First-principles data

RPBE//rev-vdW-DF2 run on the reaction MoH2* → MoH* + H* on Mo(110) (remark: this method puts whole depositions too far uphill) finished: reaction energy with each species adsorbed separately = 0.01 eV
r2SCAN+rVV10 run on clean GaAs(110), reaction Te (adatom) + As (top layer) → Te (top layer) + As (adatom) (an adatom's exchange into the top layer), 1.35 nm² cell (remark: not checked against measurements) finished: energy of the products relative to the reactants = 0.12 eV
rev-vdW-DF2 run on reaction Pt(MeCp)(CH3)* → Pt(CH3)* + (MeCp)* on Pt(111) (remark: this method puts whole depositions too far uphill) finished: reaction energy with each species adsorbed separately = -0.12 eV
RPBE//r2SCAN+rVV10 run on otherwise clean Si(001)-2×1, reaction Cl* + H* → HCl(g) (recombinative desorption) at the two atoms of one dimer (Si-Cl and C-H), 2.36 nm² cell (remark: not checked against measurements) finished: energy change of reaction, final state = separated products = 2.59 eV, surface reaction energy excluding product desorption = 2.73 eV, desorption energy of the gaseous product = -0.14 eV
HSE06-D3(BJ)//r2SCAN+rVV10 run on amorphous Si3N4 film surface with NH2 and NH site densities of 4.3 and 4.3 nm⁻², respectively, reaction N-H* + SiH(NMe2)3 → N-Si(NMe2)3* + H2 (SiH(NMe2)3 = tris(dimethylamino)silane), 1.16 nm² cell (remark: not checked against measurements; its edge-sharing tetrahedra may be unusually reactive; one patch of a glass that a learned potential made; the slab has a lower form) finished: final-state energy with products adsorbed, relative to reactants at infinite separation = -1.21 eV, reaction energy including product desorption, relative to the separated reactants = -1.20 eV
RPBE//rev-vdW-DF2 run on dissociation of adsorbed CH2CHCCH into adsorbed CHCHCCH and H on Ru(10-11) (remark: not checked against measurements) finished: reaction energy with each species adsorbed separately = -0.36 eV
optB88-vdW//rev-vdW-DF2 run on reaction Al(N(CH3)2)3* + TiCpCl3* → Al(N(CH3)2)3Cl* + TiCpCl2* on Al-terminated Al3Ti(110) (remark: this method puts whole depositions too far uphill) finished: reaction energy with each species adsorbed separately = -0.70 eV
RPBE//rev-vdW-DF2 run on reaction Co(Cp)* → Co(cyclo[CCHCHCHCH])* + H* on Si-terminated CoSi2(111) precovered with 2.0 Co(Cp) per nm², 1.49 nm² cell (remark: this method puts whole depositions too far uphill) finished: reaction energy with each species adsorbed separately = 0.52 eV
rev-vdW-DF2 run on splitting of CHCHC* into co-products CHC* and CH* on the (211) face of rhodium (remark: not checked against measurements) finished: reaction energy with each species adsorbed separately = -0.37 eV
optB88-vdW//rev-vdW-DF2 run on the reaction MoO2Br2* + H* → MoO2Br* + HBr* on Mo/N-terminated β-Mo2N(001) (remark: this method puts whole depositions too far uphill) finished: reaction energy with each species adsorbed separately = 2.26 eV
r2SCAN+rVV10 run on OH-terminated amorphous SiO2 (4.1 OH nm⁻²), reaction Mo(cht)(CO)3 → Mo(cht)(CO)2* + CO (Mo(cht)(CO)3 = tricarbonyl(cycloheptatriene)molybdenum) at a full inhibitor layer of acetic acid (bound by AcOH + OH* → C2H3O2* + H2O; 3.4 per nm²), less one molecule per cell,, 1.45 nm² cell (remark: not checked against measurements; one patch of a glass that a learned potential made; the slab has a lower form) finished: reaction energy including product desorption, relative to the separated reactants = 1.13 eV
RPBE//rev-vdW-DF2 run on dissociation of adsorbed CH3NC(CH3)NCH into adsorbed CH3NC(CH3)NC and H on Cu(111) (remark: not checked against measurements) finished: reaction energy with each species adsorbed separately = -0.05 eV
RPBE//rev-vdW-DF2 run on the reaction Si(CH3)3* → Si(CH3)2* + CH3* on Ni(111) (remark: not checked against measurements) finished: reaction energy with each species adsorbed separately = -0.02 eV
RPBE//rev-vdW-DF2 run on surface reaction SiH4_ad → SiH3_ad + H_ad on Si-terminated MoSi2(112) (tetragonal phase) in the presence of 7.3 coadsorbed O per nm², 1.24 nm² cell (remark: not checked against measurements; the surface itself rearranges; the layer rearranges into a lower form than its reference; the layer has a lower arrangement that the search missed; may include a further rebuilding of the surface) finished: reaction energy with each species adsorbed separately = -1.19 eV
rev-vdW-DF2//r2SCAN+rVV10 run on OH-terminated amorphous HfO2 (6.7 OH nm⁻²), reaction MoCl5 → MoCl4* + Cl* at a full inhibitor layer of butanethiol (bound by BuSH + OH* → C4H9S* + H2O; 3.3 per nm²), 1.19 nm² cell (remark: not checked against measurements; one patch of a glass that a learned potential made; other bonds change too) finished: final-state energy with products adsorbed, relative to reactants at infinite separation = -0.61 eV
r2SCAN+rVV10 run on bare W(110) surface, reaction HfI4 → HfI3* + I* at a full inhibitor layer of 3-hexyne (bound by hexyne → C6H9* + ½ H2; 3.4 per nm²), less one molecule per cell,, 1.48 nm² cell (remark: not checked against measurements) finished: final-state energy with products adsorbed, relative to reactants at infinite separation = -2.56 eV
optB88-vdW//rev-vdW-DF2 run on cleavage of adsorbed CH3NCH into adsorbed CH3NC and one H adatom on the Si-terminated (021) face of TiSi2 in the C49 structure (lattice constants ordered a < c < b) (remark: not checked against measurements) finished: reaction energy with each species adsorbed separately = 0.31 eV
rev-vdW-DF2//r2SCAN+rVV10 run on H/Si(001)-(2×1), H-covered everywhere but the reaction site, reaction CH3* + H* → CH4(g) (recombinative desorption) at the two atoms of one dimer (Ge-CH3 and Ge-H), 2.36 nm² cell (remark: not checked against measurements) finished: energy change of reaction, final state = separated products = 0.87 eV, surface reaction energy excluding product desorption = 0.70 eV, desorption energy of the gaseous product = 0.17 eV
r2SCAN on r2SCAN+rVV10 geometries run on borophosphosilicate glass with three B and two P to 14 Si (modelled as Si28B6P4O75), reaction B-O + NH3 → B-NH2 + H-O of one molecule with one B-O bond, at one 1.38 Å bond picked for a low transition state, with the attacked B bonded to 3 O, and the leaving O to 1 B and 1 P at an angle of 140° to the bond (remark: the same calculation in r2SCAN+rVV10 missed its lab check on reaction energies; the glass is a bond-switching model; other bonds change too) finished: reaction energy relative to the gas-phase molecule and the pristine glass (negative = exothermic) = 0.13 eV
RPBE//rev-vdW-DF2 run on the reaction NbH2(Cp)* → NbH2* + (Cp)* on Si-terminated NbSi2(10-12) (remark: this method puts whole depositions too far uphill; the surface itself rearranges) finished: reaction energy with each species adsorbed separately = 1.97 eV
rev-vdW-DF2 run on surface reaction CH2CHCH2* → CH2CHCH* + H* on the Si-terminated PtSi(011) surface (axes b < a < c) (remark: not checked against measurements) finished: reaction energy with each species adsorbed separately = -0.36 eV
optB88-vdW//r2SCAN+rVV10 run on clean TiN(100) surface, reaction [C5H7O2]* + Mo(PhEt)2 → [C5H7O2]Mo(PhEt)* + PhEt (Mo(PhEt)2 = bis(ethylbenzene)molybdenum) at a full inhibitor layer of acetylacetone (enol) (bound by Hacac → C5H7O2* + ½ H2; 3.4 per nm²), less one molecule per cell,, 1.78 nm² cell (remark: not checked against measurements) finished: final-state energy with products adsorbed, relative to reactants at infinite separation = -0.06 eV, reaction energy including product desorption, relative to the separated reactants = 0.53 eV
optB88-vdW//rev-vdW-DF2 run on RhF3(a) → RhF2(a) + F(a) on RhAl(110)-Al/Rh (remark: this method puts whole depositions too far uphill) finished: reaction energy with each species adsorbed separately = -0.99 eV
RPBE//rev-vdW-DF2 run on SiH3SiH2* decomposition to SiH3* + SiH2* on an Ni-terminated δ-Ni2Si(100) slab with axes labelled so that b < a < c (remark: not checked against measurements; a bond is so stretched that an adsorbate may be little more than its pieces) finished: reaction energy with each species adsorbed separately = -0.21 eV
optB88-vdW//rev-vdW-DF2 run on acac* + CH3OH* → Hacac* + CH3O* on Ir(111), Hacac: acetylacetone (enol), acac: acetylacetonate (remark: not checked against measurements) finished: reaction energy with each species adsorbed separately = 0.29 eV
HSE06-D3(BJ)//r2SCAN+rVV10 run on hydroxylated m-ZrO2(-111) surface (4.5 bridging OH/nm²), reaction MoCl5 → MoCl4* + Cl* at a full inhibitor layer of butylphosphonic acid (bound by BuPO3H2 + OH* → PC4H10O3* + H2O; 4.5 per nm²), less one molecule per cell,, 1.33 nm² cell (remark: not checked against measurements; a product has no bond to the surface, and might desorb; a surface atom is drawn up, over an unknown barrier; the reference layer relaxed to a lower form) finished: final-state energy with products adsorbed, relative to reactants at infinite separation = -1.94 eV